Calculated properties

Formula, Space group, Case, experiment, Method, Remark, Result
CoNi₂Si₆(101̄0) surface, #164, 13.0 Å thin film, -, PBE, -, calculated energy gap 0.00 eV
zinc-blende CdSe(1 1 0) surface, -, 8.8 Å thin film, "bulk CdSe (sphalerite, F-43m): band gap 1.7 eV (300 K, direct)", HSEsol, -, calculated lowest direct bandgap 2.155 eV
GdRuPdSi2, I-4m2, "(100) surface, 6.1 Å film", -, PBE, -, work function Φ 4.06 eV
GeSi15, Amm2, "neutral Si vacancy (site 6 of 8), 32-atom cell, Si-rich", -, LAK, doubtful: it includes the strain energy of another functional's geometry, formation energy E_f 4.17 eV
AlGaIn₂O₆, #8, -, -, PBEsol, -, bulk modulus B_0 164 GPa
HfSSe, P3m1, "sheet, 1 layer", -, PBE+D3(BJ), -, ΔH_f -1.42 eV atom⁻¹
Al₂As₃In₂Sb, #38, -, -, PBEsol, -, ΔH_f -0.22 eV atom⁻¹
Ge₃N₄, #159, "nitrogen-site oxygen (site 3 of 4), 1 of 16 replaced", -, PBE, doubtful, net spin magnetisation per cell 0.277 μB; maximum local spin moment 0.018 μB